Calculated properties

We ran RPBE//rev-vdW-DF2 on the decomposition TiF* ⟶ Ti* + F* over N/Ti-terminated TiN(100) and found that its reaction barrier measured from the adsorbed reactant is 1.42 eV.
When Pca2₁ ZrO₂ with Gd on 12.5% and Nb on 12.5% of the cation sites (zero stress, single Zr₂₄Gd₄Nb₄O₆₄ SQS, single domain, axis 1 ∥ long axis, axis 3 ∥ P (fluorite reference)) is calculated with r2SCAN+rVV10 (remark: not checked against measurements), the stiffness tensor element c44 is 79 GPa, the stiffness tensor element c55 is 74 GPa and the stiffness tensor element c66 is 113 GPa.
We ran optB88-vdW//rev-vdW-DF2 on the loss of one H atom from adsorbed CH₂OH to the Mo(111) surface, leaving CHOH* and H* (remark: the same calculation in rev-vdW-DF2 missed its lab check) and found that its reaction barrier measured from the adsorbed reactant is 0.69 eV.
We ran r2SCAN ΔSCF on r2SCAN+rVV10 geometries on an O atom (in C2H8HfInO3; bonded to H and Hf; accepting an H bond from O) of the adsorbed product of the step Hf-O-H* + InMe3 → Hf-O-InMe2* + CH4 (earlier: HfCl4 binds at O-H and loses Cl as HCl, then H2O replaces the grafted group's Cl with OH, releasing HCl (three times)) on OH-terminated α-cristobalite SiO₂(101) bearing 4.9 single Si–OH groups per square nanometer (θ = 0.61 nm⁻²) (remark: not checked against measurements; the product may have lower forms) and found that its XPS chemical shift of O 1s vs. O bonded to 2 H in H₂O(g) is -2.22 eV, its initial-state contribution to the O 1s core-level shift relative to O bonded to 2 H in gas-phase H₂O is 0.35 eV and its O 1s final-state shift (screening part only) vs. O bonded to 2 H in H₂O(g) is -2.57 eV.
When a pair of neutral Ge and Kr atoms in vacuum (lowest-energy electronic solution found, vs. two non-interacting atoms) is calculated with scalar-relativistic ωB97M-V (remark: not checked against measurements), the interaction potential at an internuclear distance of 1.2 Å is 63.36 eV, the interaction potential at an internuclear distance of 1.3 Å is 43.18 eV, the interaction potential at an internuclear distance of 1.4 Å is 29.46 eV, the interaction potential at an internuclear distance of 1.5 Å is 20.13 eV, the interaction potential at an internuclear distance of 1.6 Å is 13.78 eV and the interaction potential at an internuclear distance of 1.8 Å is 6.472 eV.
We ran ωB97X-D3(BJ) on a reaction intermediate of MoCl₄ + BH₃ → MoHCl₃ + BH₂Cl (ligand exchange, gas phase) (triplet electronic state, with both the bonds the reaction breaks and those it forms) and found that its r_B–Cl (bond formed during the reaction) is 1.87 Å and its bond order (Mayer) of the B–Cl bond formed on going from reactants to products is 0.93.
When the gas-phase ion-pair formation e⁻ + Hf(tBu)Cl3 → HfCl3⁻ + tBu⁺ + e⁻ is calculated with ωB97M-V//ωB97X-D3(BJ) (remark: not checked against measurements), the 0 K thermochemical limit for the reaction is 8.27 eV.
We ran rev-vdW-DF2 on an interstitial O atom beneath the tetragonal MoSi₂(112) surface with Si termination (O: 1.2 at./nm², strongest-binding site ≤ 2.15 Å deep) and found that its lowest of three vibrational eigenfrequencies with only the O atom free to move is 276 cm-1, its intermediate frequency among the three frozen-host vibrational modes of the oxygen atom is 347 cm-1 and its ν_max(O) (highest of 3 modes, fixed host) is 530 cm-1.
We ran PBE0-D3(BJ)//ωB97X-D3(BJ) on the gas-phase dissociative ionization e⁻ + GeHMeCl → GeHMe + Cl⁺ + 2 e⁻ (remark: not checked against measurements) and found that its 0 K thermochemical limit for the reaction is 16.19 eV.
We ran r²SCAN on Zn on Ga's site in zinc-blende GaP (F-43m) (charge -1) and found that its Zn off-centering distance d_off is 0.00 Å.
We ran r2SCAN+rVV10 on the 10-cation-layer free-standing (110) slab of NaCl-type MgO (Fm-3m) (2 by 2 cell, top and bottom faces each with 2 × (O removed, NH put in its place) per 50 Å² cell) (remark: not checked against measurements; sensitive to the arrangement of H) and found that its mean cation q_Bader (cation layer 1 from the higher-E_vac face) is 1.63 e, its mean cation q_Bader (cation layer 2 from the higher-E_vac face) is 1.66 e, its mean cation q_Bader (cation layer 3 from the higher-E_vac face) is 1.67 e, its mean cation q_Bader (cation layer 4 from the higher-E_vac face) is 1.67 e, its mean cation q_Bader (cation layer 5 from the higher-E_vac face) is 1.67 e and its mean cation q_Bader (cation layer 6 from the higher-E_vac face) is 1.67 e.
When wurtzite Al0.67Sc0.33N with Gd on 8.33% of the cation sites (stress-free, one quasi-random Al28Sc16Gd4N48 cell, lowest unconstrained path found for polarization reversal in 48 formula units) is calculated with r²SCAN (remark: not checked against measurements), the activation barrier for ferroelectric switching is 61.5 meV per formula unit.
We ran r2SCAN with HSE06 band edges on a Cu_Si center in silicon (Si) (μi = μi(pure element) for every species) (remark: not checked against measurements) and found that its E_form (EF at midgap) is 2.43 eV and its thermodynamically stable charge state at EF = E_VBM + Eg/2 is -1 e.
When the unimolecular decomposition of the isolated CF₂CFCF₂ cation to C₂F₃ + CF₂⁺ (parent molecule: pentafluoroallyl radical) is calculated with ωB97M-V//ωB97X-D3(BJ) (remark: not checked against measurements), the ΔE_diss(0 K) is 6.93 eV.
We ran detailed balance with unit sticking on optB88-vdW//rev-vdW-DF2 on RuH₂(PF₃)₄_ads on ruthenium (0001) (remark: the same calculation in rev-vdW-DF2 missed its lab check on binding energies; an adsorbed state has a lower form, perhaps behind a barrier; some starts fell apart, so it may be short-lived) and found that its base-10 logarithm of the desorption rate constant in s⁻¹ at 200 °C is 9.2, its base-10 logarithm of the desorption rate constant in s⁻¹ at 300 °C is 10.7 and its base-10 logarithm of the desorption rate constant in s⁻¹ at 400 °C is 11.7.
We ran LAK on r2SCAN geometries on an O atom (bonded to 1 In, 1 Ga and 1 Zn; to 2 In, 1 Ga and 1 Zn without the defect; 3.16 Å from the defect) at interstitial H (charge -1; as a hydroxyl; nearest metals Ga at 2.5 Å, Zn at 2.7 Å, In at 2.8 Å, In at 3.1 Å and In at 3.1 Å) in low-density amorphous InGaZnO₄ (4.75 g/cm³) (remark: such values missed their lab check; a learned potential made the glass; metals trap two of the electrons, and in HSE06 such forms are almost never as stable as charge +1; includes a lasting rearrangement of the glass; the sign means little, as η is near 1) and found that its ¹⁷O quadrupolar coupling constant C_Q is -2.98 MHz.
We ran CCSD(T)//ωB97X-D3(BJ) on CF₂I⁺ formation from gas-phase CHF₂I (e⁻ + CHF₂I → CF₂I⁺ + H + 2e⁻) and found that its 0 K thermochemical limit for the reaction is 12.26 eV.
When regular O site near the interface between amorphous In₃GaZn₂O₈ and amorphous Al₂O₃ on top of it (4.2 Å into the amorphous In3GaZn2O8 from interface 2, total charge +1, reaction: O-H → H on another O, sought towards the channel's middle) is calculated with HSE06 + transition-state theory with a kT/h prefactor (remark: one path at one site in one model; the products have a lower arrangement; not checked against measurements), the log10 of the ZPE-corrected reverse rate constant in s⁻¹ at 125 °C is 8.6 and the log10 of the ZPE-corrected reverse rate constant in s⁻¹ at 400 °C is 10.6.
When the type A step (close-packed edge, {100}-type riser) between (111) terraces of silver (Ag) (Fm3̄m, no. 225) (vicinal model: unreconstructed (557), single-height steps, terrace width = 14.1 Å) is calculated with RPBE on rescaled PBEsol geometries (remark: such dipoles came out smaller than the few measured ones), the step dipole moment per repeat unit (positive when it reduces the work function) is 0.086 D.
When a Cl atom (in Cl3OW; bonded to W, and to Ir of the surface; Cl-W 2.48 Å, Cl-surface Ir 2.43 Å) of reacted WOCl4 (split into Cl3OW (on Ir) and Cl (on Ir)) on Ir(111) (clean surface) (θ = 0.98 nm⁻²) is calculated with PBEsol ΔSCF on r2SCAN+rVV10 geometries (remark: its lab check passed, but had no case like this; other products may be lower), the Fermi-referenced Cl 2p3/2 XPS binding energy calibrated to a single measured peak is 198.54 eV.
When a vacancy of O in monoclinic HfO2 (P21/c) (on the O site with 3 Hf neighbours at a mean 2.08 Å, net spin 0 μB at charge +2 and 1 μB at charge +1) is calculated with HSE (remark: such values missed their lab check), the luminescence band width at 0 K for capture of an electron by the defect with charge +2 is 0.50 eV.
When an ordered monolayer of the carboxylic acid C9H18O2 (R-COOH → RCOO* + ½ H2, R = octyl) on bare Cu(111) (4.55 molecules per nm², 1 per cell) is calculated with BEEF-vdW on rev-vdW-DF2 geometries (remark: this kind of calculation missed its lab check; such changes were mostly too negative), the ΔWF upon coating is -0.87 eV.
We ran PBEsol on r2SCAN+rVV10 geometries on a short-circuited VN(001)/KNbO₃(001)/VN(001) heterostructure with KNbO₃ in the tetragonal P4mm phase (17 cation planes thick, ending in KO, rock-salt VN strained to fit the film, abrupt single-domain model, polarity named as it started) (remark: the same calculation in HSE06 missed its lab check; the film lost most of its polarization as it relaxed; carriers spilled into the film in r2SCAN+rVV10, so barriers and fields reflect a pinned band edge, not the interface; rough, as the potential in the film isn't linear) and found that its electron injection barrier at the electrode from which the polarization points away is -0.55 eV, its electron barrier height for polarization directed toward the interface is -0.57 eV, its hole Schottky barrier height with polarization pointing away from the interface is 2.05 eV and its φBp at the interface where P points from the film into the electrode is 2.07 eV.
We ran HSE06 on r2SCAN geometries on a Ga atom (bonded to 4 O; 4.00 Å from the defect) at an O vacancy (charge 0; the missing O was bonded to 3 In and 1 Ga; nearest metals In at 1.3 Å, Ga at 2.0 Å, In at 2.4 Å, In at 2.5 Å and Zn at 3.1 Å) in amorphous InGaZnO_x (In/Ga/Zn molar ratio 1/2/1) (remark: such values missed their lab check; a learned potential made the glass) and found that its nuclear quadrupole coupling constant C_Q of ⁷¹Ga is -26.4 MHz.